When the aqueous conversion of [Hf(OH)2(H2O)6]²⁺ (dodecahedral, singlet) to [Hf(OH)2(H2O)4]²⁺ (octahedral, singlet) (balanced by liquid water) is calculated with LC-ωPBE-D3(BJ)/SMD//B3LYP-D4 with no outer waters (remark: not checked against measurements), the ΔG° at 25 °C is -21.2 kJ mol⁻¹. We ran ωB97M-V/SMD//B3LYP-D4 with no outer waters on the aqueous conversion of [Zn(C6H5O2)(H2O)4]⁺ (octahedral, singlet, ligand bound by 1 phenolic O and 1 phenolic OH, protonated at coordinated phenolic O) to [Zn(C6H5O2)(H2O)3]⁺ (trigonal bipyramidal, singlet, ligand bound by 1 phenolic O and 1 phenolic OH, protonated at coordinated phenolic O) (balanced by liquid water; ligand, in any protonation state: catecholate) (remark: not checked against measurements) and found that its ΔG° at 25 °C is 6.1 kJ mol⁻¹. We ran PBE0-D3(BJ)/SMD//B3LYP-D4 with no outer waters on the aqueous conversion of [HfF2(H2O)6]²⁺ (dodecahedral, singlet) to [HfF2(H2O)5]²⁺ (capped trigonal prismatic, singlet) (balanced by liquid water) (remark: not checked against measurements) and found that its ΔG° at 25 °C is -1.0 kJ mol⁻¹. We ran ωB97M-V/SMD//B3LYP-D4 with no outer waters on the aqueous conversion of [CrF4(OH)(H2O)]²⁻ (octahedral, quartet) to [CrF4(OH)]²⁻ (square pyramidal, quartet) (balanced by liquid water) (remark: not checked against measurements) and found that its ΔG° at 25 °C is 23.3 kJ mol⁻¹. We ran ωB97M-V/SMD//B3LYP-D4 with 12 explicit outer waters and a learned potential's vibrations on the aqueous conversion of [Zn(C7H5O2)(H2O)5]⁺ (octahedral, singlet, ligand bound by 1 carboxyl O) to [Zn(C7H5O2)(H2O)4]⁺ (octahedral, singlet, ligand bound by 2 carboxyl O) (balanced by liquid water; ligand, in any protonation state: benzoate) (remark: not checked against measurements; unsure by about 10 kJ/mol) and found that its ΔG° at 25 °C is 0.0 kJ mol⁻¹. We ran ωB97M-V/SMD//B3LYP-D4 with 12 explicit outer waters and a learned potential's vibrations on the aqueous conversion of [Zn(HS)(H2O)4]⁺ (trigonal bipyramidal, singlet) to [Zn(HS)(H2O)5]⁺ (octahedral, singlet) (balanced by liquid water; ligand, in any protonation state: sulfide) (remark: not checked against measurements; unsure by about 10 kJ/mol) and found that its ΔG° at 25 °C is 5.0 kJ mol⁻¹. We ran ωB97M-V/SMD//B3LYP-D4 with 12 explicit outer waters and a learned potential's vibrations on the aqueous conversion of [NbF4(OH)(H2O)] (octahedral, singlet) to [NbF4(OH)(H2O)2] (pentagonal bipyramidal, singlet) (balanced by liquid water) (remark: not checked against measurements; unsure by about 10 kJ/mol; a species often fell apart among outer waters) and found that its ΔG° at 25 °C is 4.0 kJ mol⁻¹. We ran ωB97M-V/SMD//B3LYP-D4 with no outer waters on the aqueous conversion of [MoO2Cl(OH)(H2O)2] (distorted octahedral, singlet) to [MoO2Cl(OH)] (tetrahedral, singlet) (balanced by liquid water) (remark: not checked against measurements) and found that its ΔG° at 25 °C is 6.2 kJ mol⁻¹. When the aqueous conversion of [Co(C2H6O7P2)(H2O)4] (octahedral, quartet, ligand bound by 2 phosphoryl O, protonated at alcohol O and phosphoryl O ×2) to [Co(C2H6O7P2)(H2O)5] (octahedral, quartet, ligand bound by 1 phosphoryl O, protonated at alcohol O and phosphoryl O ×2) (balanced by liquid water; ligand, in any protonation state: 1-hydroxyethane-1,1-diphosphonate) is calculated with PBE0-D3(BJ)/SMD//B3LYP-D4 with no outer waters (remark: not checked against measurements), the ΔG° at 25 °C is 6.3 kJ mol⁻¹. When the aqueous conversion of [Ru(C2H6NO)(H2O)4]²⁺ (octahedral, doublet, ligand bound by 1 alcohol O and 1 amine N) to [Ru(C2H7NO)(OH)(H2O)4]²⁺ (octahedral, doublet, ligand bound by 1 amine N, protonated at alcohol O) (balanced by liquid water; ligand, in any protonation state: ethanolamine) is calculated with LC-ωPBE-D3(BJ)/SMD//B3LYP-D4 with no outer waters (remark: not checked against measurements), the ΔG° at 25 °C is 27.9 kJ mol⁻¹. When the aqueous conversion of [VO2Cl2]⁻ (tetrahedral, singlet) to [VO2Cl2(H2O)2]⁻ (octahedral, singlet) (balanced by liquid water) is calculated with LC-ωPBE-D3(BJ)/SMD//B3LYP-D4 with no outer waters (remark: not checked against measurements), the ΔG° at 25 °C is 40.5 kJ mol⁻¹. We ran ωB97M-V/SMD//B3LYP-D4 with no outer waters on the aqueous conversion of [Mg(OH)2(H2O)4] (distorted octahedral, singlet) to [Mg(OH)2(H2O)2] (tetrahedral, singlet) (balanced by liquid water) (remark: not checked against measurements) and found that its ΔG° at 25 °C is -14.4 kJ mol⁻¹. We ran PBE0-D3(BJ)/SMD//B3LYP-D4 with no outer waters on the aqueous conversion of [Zn(C2H3N3)2(H2O)4]²⁺ (octahedral, singlet, ligand bound by 2 ring N, protonated at ring N ×2) to [Zn(C2H3N3)2(H2O)3]²⁺ (trigonal bipyramidal, singlet, ligand bound by 2 ring N, protonated at ring N ×2) (balanced by liquid water; ligand, in any protonation state: 1,2,4-triazole) (remark: not checked against measurements) and found that its ΔG° at 25 °C is -4.7 kJ mol⁻¹. When the aqueous conversion of [Ce(HO2)3(H2O)4]⁺ (roughly bicapped square antiprismatic, singlet, ligand bound by 3 O and 3 OH, protonated at coordinated O ×3) to [Ce(HO2)3(H2O)2]⁺ (dodecahedral, singlet, ligand bound by 3 O and 3 OH, protonated at coordinated O ×3) (balanced by liquid water; ligand, in any protonation state: peroxide) is calculated with LC-ωPBE-D3(BJ)/SMD//B3LYP-D4 with no outer waters (remark: not checked against measurements), the ΔG° at 25 °C is 0.7 kJ mol⁻¹. When the aqueous conversion of [Hf(C2H2O3)(OH)2(H2O)3] (pentagonal bipyramidal, singlet, ligand bound by 1 alcohol O and 1 carboxyl O) to [Hf(C2H2O3)(OH)2(H2O)2] (octahedral, singlet, ligand bound by 1 alcohol O and 1 carboxyl O) (balanced by liquid water; ligand, in any protonation state: glycolate) is calculated with ωB97M-V/SMD//B3LYP-D4 with no outer waters (remark: not checked against measurements), the ΔG° at 25 °C is -9.8 kJ mol⁻¹. When the aqueous conversion of [Y(NH3)(OH)(H2O)6]²⁺ (dodecahedral, singlet) to [Y(NH3)(OH)(H2O)6]²⁺ (square antiprismatic, singlet) is calculated with ωB97M-V/SMD//B3LYP-D4 with 12 explicit outer waters and a learned potential's vibrations (remark: not checked against measurements; unsure by about 10 kJ/mol), the ΔG° at 25 °C is 8.0 kJ mol⁻¹. When the aqueous conversion of [Hf(C2H5O7P2)(OH)(H2O)3] (pentagonal bipyramidal, singlet, ligand bound by 3 phosphoryl O, protonated at alcohol O and phosphoryl O) to [Hf(C2H6O7P2)(OH)2(H2O)] (octahedral, singlet, ligand bound by 1 alcohol OH and 2 phosphoryl O, protonated at coordinated alcohol O and phosphoryl O ×2) (balanced by liquid water; ligand, in any protonation state: 1-hydroxyethane-1,1-diphosphonate) is calculated with r2SCAN-D4/SMD//B3LYP-D4 with no outer waters (remark: not checked against measurements), the ΔG° at 25 °C is 2.5 kJ mol⁻¹. We ran PBE0-D3(BJ)/SMD//B3LYP-D4 with no outer waters on the aqueous conversion of [In(NH2OH)(OH)(H2O)4]²⁺ (octahedral, singlet, ligand bound by 1 O on N, protonated at amine N) to [In(NH2OH)(OH)(H2O)4]²⁺ (octahedral, singlet, ligand bound by 1 amine N, protonated at O on N) (ligand, in any protonation state: hydroxylamine) (remark: not checked against measurements) and found that its ΔG° at 25 °C is 10.2 kJ mol⁻¹. We ran LC-ωPBE-D3(BJ)/SMD//B3LYP-D4 with no outer waters on the aqueous conversion of [Cu(CHN4)(H2O)4]⁺ (square pyramidal, doublet, ligand bound by 1 ring N) to [Cu(CHN4)(H2O)5]⁺ (octahedral, doublet, ligand bound by 1 ring N) (balanced by liquid water; ligand, in any protonation state: tetrazolate) (remark: not checked against measurements) and found that its ΔG° at 25 °C is 8.7 kJ mol⁻¹. We ran LC-ωPBE-D3(BJ)/SMD//B3LYP-D4 with no outer waters on the aqueous conversion of [Hg(SO4)(H2O)5] (octahedral, singlet, ligand bound by 1 sulfuryl O) to [Hg(SO4)(H2O)4] (trigonal bipyramidal, singlet, ligand bound by 1 sulfuryl O) (balanced by liquid water; ligand, in any protonation state: sulfate) (remark: not checked against measurements) and found that its ΔG° at 25 °C is -1.4 kJ mol⁻¹. We ran PBE0-D3(BJ)/SMD//B3LYP-D4 with no outer waters on the aqueous conversion of [Co(HPO4)(H2O)5]⁺ (octahedral, singlet, ligand bound by 1 phosphoryl O, protonated at phosphoryl O) to [Co(H2PO4)(OH)(H2O)4]⁺ (octahedral, singlet, ligand bound by 1 phosphoryl O, protonated at phosphoryl O ×2) (balanced by liquid water; ligand, in any protonation state: phosphate) (remark: not checked against measurements) and found that its ΔG° at 25 °C is -8.5 kJ mol⁻¹. When the aqueous conversion of [Al(C4H2O4)(H2O)4]⁺ (octahedral, singlet, ligand bound by 2 carboxyl O) to [Al(C4H3O4)(OH)(H2O)4]⁺ (octahedral, singlet, ligand bound by 1 carboxyl O, protonated at carboxyl O) (balanced by liquid water; ligand, in any protonation state: maleate) is calculated with PBE0-D3(BJ)/SMD//B3LYP-D4 with no outer waters (remark: not checked against measurements), the ΔG° at 25 °C is 14.1 kJ mol⁻¹. We ran ωB97M-V/SMD//B3LYP-D4 with no outer waters on the aqueous conversion of [Zn(C2H4N4)(H2O)5]²⁺ (octahedral, singlet, ligand bound by 1 ring N, protonated at ring N) to [Zn(C2H4N4)(H2O)4]²⁺ (trigonal bipyramidal, singlet, ligand bound by 1 ring N, protonated at ring N) (balanced by liquid water; ligand, in any protonation state: 3-amino-1,2,4-triazole) (remark: not checked against measurements) and found that its ΔG° at 25 °C is 10.0 kJ mol⁻¹. We ran ωB97M-V/SMD//B3LYP-D4 with no outer waters on the aqueous conversion of [In(C3H4N2)(H2O)5]³⁺ (octahedral, singlet, ligand bound by 1 ring N, protonated at ring N) to [In(C3H4N2)(H2O)7]³⁺ (dodecahedral, singlet, ligand bound by 1 ring N, protonated at ring N) (balanced by liquid water; ligand, in any protonation state: imidazole) (remark: not checked against measurements) and found that its ΔG° at 25 °C is 33.3 kJ mol⁻¹. We ran ωB97M-V/SMD//B3LYP-D4 with 12 explicit outer waters and a learned potential's vibrations on the aqueous conversion of [La(C2H4O7P2)(H2O)5]⁻ (square antiprismatic, singlet, ligand bound by 3 phosphoryl O, protonated at alcohol O) to [La(C2H5O7P2)(OH)(H2O)5]⁻ (square antiprismatic, singlet, ligand bound by 2 phosphoryl O, protonated at alcohol O and phosphoryl O) (balanced by liquid water; ligand, in any protonation state: 1-hydroxyethane-1,1-diphosphonate) (remark: not checked against measurements; unsure by about 10 kJ/mol) and found that its ΔG° at 25 °C is 21.0 kJ mol⁻¹. When the aqueous conversion of [RuO2F2(OH)]⁻ (trigonal bipyramidal, triplet) to [RuO2F2(OH)]⁻ (trigonal bipyramidal, singlet) is calculated with ωB97M-V/SMD//B3LYP-D4 with no outer waters (remark: not checked against measurements), the ΔG° at 25 °C is 5.1 kJ mol⁻¹. We ran ωB97M-V/SMD//B3LYP-D4 with 12 explicit outer waters and a learned potential's vibrations on the aqueous conversion of [VO(O2)(OH)(H2O)2] (trigonal prismatic, singlet, ligand bound by 2 O) to [VO(HO2)(OH)2] (tetrahedral, singlet, ligand bound by 1 O, protonated at O) (balanced by liquid water; ligand, in any protonation state: peroxide) (remark: not checked against measurements; unsure by about 10 kJ/mol) and found that its ΔG° at 25 °C is 25.0 kJ mol⁻¹. When the aqueous conversion of [TiOCl2(H2O)3] (distorted octahedral, singlet) to [TiCl2(OH)2(H2O)2] (octahedral, singlet) (balanced by liquid water) is calculated with LC-ωPBE-D3(BJ)/SMD//B3LYP-D4 with no outer waters (remark: not checked against measurements; a structure keeps a stray imaginary mode), the ΔG° at 25 °C is 2.2 kJ mol⁻¹. We ran LC-ωPBE-D3(BJ)/SMD//B3LYP-D4 with no outer waters on the aqueous conversion of [Ga(C6H6O7)(H2O)4]⁺ (octahedral, singlet, ligand bound by 1 alcohol O and 1 carboxyl O, protonated at carboxyl O ×2) to [Ga(C6H7O7)(OH)(H2O)3]⁺ (octahedral, singlet, ligand bound by 1 alcohol OH and 1 carboxyl O, protonated at carboxyl O ×2 and coordinated alcohol O) (balanced by liquid water; ligand, in any protonation state: citrate) (remark: not checked against measurements) and found that its ΔG° at 25 °C is 14.2 kJ mol⁻¹. We ran PBE0-D3(BJ)/SMD//B3LYP-D4 with no outer waters on the aqueous conversion of [Fe(C2H3N3)2(H2O)4]³⁺ (octahedral, sextet, ligand bound by 2 ring N, protonated at ring N ×2) to [Fe(C2H3N3)(C2H4N3)(OH)(H2O)3]³⁺ (octahedral, sextet, ligand bound by 2 ring N, protonated at ring N ×3) (balanced by liquid water; ligand, in any protonation state: 1,2,4-triazole) (remark: not checked against measurements) and found that its ΔG° at 25 °C is -4.1 kJ mol⁻¹. We ran r2SCAN-D4/SMD//B3LYP-D4 with no outer waters on the aqueous conversion of [Cu(NH3)2(H2O)4]²⁺ (octahedral, doublet) to [Cu(NH3)2(H2O)3]²⁺ (square pyramidal, doublet) (balanced by liquid water) (remark: not checked against measurements) and found that its ΔG° at 25 °C is 6.9 kJ mol⁻¹. We ran PBE0-D3(BJ)/SMD//B3LYP-D4 with no outer waters on the aqueous conversion of [Sn(OH)(H2O)5]³⁺ (octahedral, singlet) to [Sn(OH)(H2O)6]³⁺ (pentagonal bipyramidal, singlet) (balanced by liquid water) (remark: not checked against measurements) and found that its ΔG° at 25 °C is 10.2 kJ mol⁻¹.